formula & space group & functional & energy of mixing ΔE_mix (reference states: KNbO3 and KTaO3, both in space group P4mm) [meV/atom] \\
\hline
K2TaNbO6 & I4mm & PBEsol & 1.904 \\